Calculated properties

compound & symmetry & system & theory & remark & result & experiment \\
\hline
ordered NaCl$_{0.6}$Br$_{0.4}$ & No. 12 & (1 0 0)-oriented surface, 9.1 Å film & PBEsol & - & calculated bandgap 4.36 eV & - \\
zirconium(IV) telluride (ZrTe$_2$) & No. 164 & point defect $\mathrm{Br_{Te}}$, under -0.75% of biaxial strain in the (0001) plane, 25% Br & PBEsol & - & mean density of states in a window of roughly ±0.4 eV centred on E$_F$ 0.479 states/eV per atom & - \\
ordered Zr$_{0.5}$Ti$_{0.5}$O$_2$ & No. 11 & (0 1 0)-oriented surface, 7.7 Å film & SevenNet-0 (machine-learned potential) & - & surface energy γ 0.46 J m-2 & - \\
marcasite chromium diantimonide & - & (0 0 1)-oriented surface, 7.8 Å film & PBE & not the ground state & electron work function 4.15 eV & - \\
AlP & I-4m2 & Ge substituting for P, under -0.8% of biaxial strain in the (001) plane, 1 in 27 & revPBE+D3(BJ) & doubtful: the moment doesn't fit the electron count, so bands are partly filled on this k-mesh & calculated widest DOS gap near the Fermi level E$_F$ 1.212 eV; calculated energy gap between occupied and unoccupied states 0.000 eV & undoped AlP (F-43m): band gap 2.49 eV (300 K, indirect) \\
Ag$_3$Cl$_2$Br & No. 71 & (1 0 0)-oriented surface, 6.0 Å film & PBE & - & average nearest-neighbor distance ⟨d$_{NN}$⟩ 2.745 Å; slab thickness d between the centres of the outermost atoms 4.174 Å; separation of the closest pair of atoms 2.680 Å & - \\
Sc2Ge2Te5 & P-3m1 & Al substituting for Ge, 1 in 8 & LDA & doubtful & net spin magnetisation per cell 0.000 Bohr magnetons; largest on-site spin moment 0.000 Bohr magnetons & - \\
TiTaRu2 & P4/mmm & (110) surface, 6.5 Å film & PBEsol & - & electron work function 4.67 eV & - \\
Nb$_2$SC MAX phase & - & (11-20)-oriented surface, 8.2 Å film & PBE & - & calculated bandgap 0.00 eV & bulk Nb2SC (P63/mmc): band gap 0 eV (a metal, no gap) \\
Mg2Ge3O8 & - & (100) film, about 10 Å thick (on the ordered crystal's own axes), with Zn for the outermost Mg & HSE06@PBE & - & calculated bandgap 5.01 eV & - \\
Ge$_9$Sn$_2$Si & No. 8 & - & LDA & doubtful: it includes the strain energy of another functional's geometry & alloy formation enthalpy from the Cm parent compounds Ge$_3$Si and Ge$_3$Sn 4.540 meV/atom & - \\
TiCr$_3$Fe$_4$S$_8$ & No. 164 & - & RPBE & not the ground state; doubtful: it includes the strain energy of another functional's geometry & alloy formation enthalpy from the P-3m1 parent compounds TiFeS$_2$ and CrFeS$_2$ -0.615 meV/atom & - \\
B2 MgAu & Pm-3m & - & r2SCAN & doubtful & mean density of states in a window of roughly ±0.4 eV centred on E$_F$ 0.300 states/eV per atom & - \\
CoNiSi2 & Pmn21 & - & r2SCAN & - & mean density of states in a window of roughly ±0.2 eV centred on E$_F$ 0.310 states/eV per atom & - \\
ordered W$_{0.5}$Mo$_{0.5}$Si$_2$ & No. 12 & (1 0 0)-oriented surface, 15.7 Å film & revPBE & - & mean density of states in a window of roughly ±0.2 eV centred on E$_F$ 0.292 states/eV per atom & - \\
o-hafnium(IV) oxide & No. 29 & (1 0 0)-oriented surface, 10.4 Å film & LDA & doubtful: a label or description may not fit the structure that was computed & calculated bandgap 4.10 eV & bulk HfO2 (phase not stated): band gap 5.78 eV \\
ScNbC$_2$ & No. 166 & point defect $\mathrm{O_{i}}$ (q = 0), 28-atom cell, from the pure elements & WC & doubtful: it includes the strain energy of another functional's geometry & formation enthalpy 0.35 eV & - \\
HfZrO4 & P21/c & (001) surface, 5.4 Å film & PBE & - & surface energy γ 1.19 J m-2 & - \\
tetragonal ferrous telluride & - & two-dimensional (2D) nanosheet, 1 layer & optB88-vdW & doubtful & mean density of states in a window of roughly ±0.2 eV centred on E$_F$ 0.561 states/eV per atom; spin polarization around the Fermi energy -1.42 % & - \\
HfZrSe$_2$Te$_2$ & No. 10 & two-dimensional (2D) nanosheet, 1 layer & PBE+D3(BJ) & - & cleavage energy E$_{cl}$ 0.48 J m-2 & - \\
Sr$_2$ZrSnO$_6$ & No. 83 & - & MACE-MPA-0+D3(BJ) (machine-learned potential) & - & volume per atom 13.8 Å3/atom & - \\
In2Al3P5 & Imm2 & (100) surface, 4.0 Å film & HSE06 & - & calculated direct gap E$_g$,dir 2.738 eV & - \\
BiGaO3 & R3c & (11-20) surface, 5.5 Å film & PBEsol+D3 & - & electron affinity 2.62 eV & - \\
InGaAlAs$_3$ & No. 186 & (10-10)-oriented surface, 7.1 Å film & r2SCAN & - & average nearest-neighbor distance ⟨d$_{NN}$⟩ 2.457 Å; slab thickness d between the centres of the outermost atoms 5.497 Å; separation of the closest pair of atoms 2.364 Å & - \\
Fe$_5$Ni & No. 65 & - & EAM (force field) & - & B$_0$ 183 GPa & - \\
NbVO$_5$ & No. 8 & (0 1 0)-oriented surface, 3.7 Å film & PET-OMat-S (machine-learned potential) & - & surface energy γ 0.47 J m-2 & - \\
Ru2GeSi & Pmn21 & (010) surface, 11.7 Å film & PBEsol & - & electron work function 4.78 eV & - \\
orthorhombic diantimony triselenide & - & two-dimensional (2D) nanosheet, 2 layers & HSE06@PBE & - & calculated direct gap E$_g$,dir 1.358 eV & bulk Sb2Se3 (orthorhombic, Pnma): smallest direct gap 1.17 eV (298 K) \\
1T-TiSe2 & P-3m1 & sheet, 4 layers & LDA & - & electron work function 5.51 eV & - \\
In2Ga4ScAlO12 & P1 & - & HSE06 & - & calculated bandgap 4.17 eV & - \\
Au$_5$Ag & - & slab cut parallel to the (110) plane, about 8 Å thick ({210} on the underlying cubic axes), with Pd for the outermost Au & LDA & - & mean density of states in a window of roughly ±0.2 eV centred on E$_F$ 0.347 states/eV per atom & - \\
rock-salt RbCl & Fm-3m & (001) surface, 13.1 Å film & PBE & - & calculated bandgap 4.82 eV & bulk RbCl (rocksalt, Fm-3m): band gap 8.2 eV (80 K, direct, Γ15(3/2)-Γ1 interband threshold, optical absorption) \\